Calculated properties

Crystal  System  Functional  Remark  Quadrupole coupling C_Q of ⁶⁷Zn [MHz]
InGaZnO$_4$ in the amorphous state  Zn atom (bonded to 4 O; 3.46 Å from the defect) at an O vacancy holding one H (charge -1; as H on metal; the missing O was bonded to 2 In, 1 Ga and 1 Zn; nearest metals In at 2.1 Å, Ga at 2.1 Å, Zn at 2.2 Å, In at 2.3 Å and Zn at 3.3 Å)  LAK on r2SCAN geometries  such values missed their lab check; a learned potential made the glass; it may ionize in a larger cell; metals trap two of the electrons, and in HSE06 such forms are almost never as stable as charge +1  20.2